a-InGaZnO4, O atom (bonded to 1 In and 2 Ga; 3.47 Å from the defect) at interstitial H (charge -1; as H on metal; nearest metals Ga at 1.8 Å, In at 2.0 Å, Zn at 2.3 Å, Ga at 2.9 Å and In at 3.2 Å) | r2SCAN (remark: not checked against measurements; a learned potential made the glass; usually not the lowest form at this charge; includes a lasting rearrangement of the glass; without the cell's charged background, about 0.2 eV higher per unit of positive charge; with the core hole its sign may differ) | initial-state chemical shift of the O 1s binding energy from its mean in the defect-free film: -0.33 eV | O 1s binding energy shift in the initial-state approximation, relative to the same atom without the defect: -0.13 eV